{"formula": "BaCa2As2", "sg": "P-3m1", "case": "on the lattice of BaCa2P2", "xc": "HSE06", "calculated smallest direct gap [eV]": 2.158}
{"formula": "NbZrCu2", "sg": "P4mm", "xc": "LDA", "volume [Å³ per atom]": 15}
{"formula": "Ta₂Nb₂Pt", "sg": "Cm", "case": "+2.4% strain applied along the [010] axis", "xc": "SevenNet-l3i5 (machine-learned potential)", "energy relative to the unstrained cell [meV/atom]": 2.774, "uniaxial stress, positive in tension [GPa]": 2.026}
{"formula": "Cs₂Pb₂Cl₅Br", "sg": "Amm2", "xc": "BEEF-vdW", "energy of formation [eV per atom]": -1.7}
{"formula": "B₂PSb", "sg": "R3m", "case": "+0.5% strain applied along the [0001] axis", "xc": "PET-OMat-S+D3(BJ) (machine-learned potential)", "mean lattice thermal conductivity at 300 K [W/(m K)]": 108.6, "lattice thermal conductivity across the c axis at 300 K [W/(m K)]": 140.2, "mean lattice thermal conductivity at 300 K with a single isotope of each element [W/(m K)]": 126.5}
{"formula": "ScBiSbInO₆", "sg": "R3", "xc": "PBEsol", "energy of formation [eV per atom]": -1.9}
{"formula": "Ba₂Ta₂O₇", "sg": "Imma", "xc": "HSE06", "remark": "without LO-TO splitting", "top optical phonon [cm⁻¹]": 859}
{"formula": "Ga₂AlNP₂", "sg": "I-4m2", "case": "-3% strain applied along the [001] axis", "xc": "PET-OMAD-S+D3(BJ) (machine-learned potential)", "mean lattice thermal conductivity at 300 K [W/(m K)]": 27.88, "lattice thermal conductivity across the c axis at 300 K [W/(m K)]": 31.75, "mean lattice thermal conductivity at 300 K with a single isotope of each element [W/(m K)]": 28.40}